Calculated properties

According to r2SCAN, LiTa2NbO8 (Cmmm) has a theoretical bandgap of 0.00 eV. At the r2SCAN+rVV10 level, tungsten triselenide (WSe$_3$) (No. 143) shows a theoretical bandgap of 0.76 eV. At the r2SCAN+rVV10 level, Zn$_3$TeS$_2$ (No. 144) shows a theoretical bandgap of 1.87 eV. According to HSE06, InCrO3 (Pnma) has a theoretical bandgap of 3.06 eV. According to HSE06, PtSnO$_4$ (No. 26) has a theoretical bandgap of 3.23 eV. At the r2SCAN+U level, Cr$_2$GeO$_5$ (No. 9) shows a theoretical bandgap of 2.80 eV. At the HSE06 level, molybdenum tetrasulfide (MoS$_4$) (No. 6) shows a theoretical bandgap of 2.06 eV. Measurements on MoS4 (amorphous) find an optical gap of 1.55 eV (film, S/Mo ratio approximately 4, pulsed laser deposited, Tauc plot). At the HSE06 level, Cs$_3$MgInSn$_3$ (No. 62) shows a theoretical bandgap of 0.89 eV. According to r2SCAN+rVV10, LiTlBr$_4$ (No. 14) has a theoretical bandgap of 1.96 eV. According to HSE06, CuAs2 (P21/c) has a theoretical bandgap of 1.13 eV. According to HSE06, TiCrB$_4$ (No. 191) has a theoretical bandgap of 0.00 eV. At the r2SCAN level, Cr$_2$ZrO$_4$ (No. 88) shows a theoretical bandgap of 0.89 eV.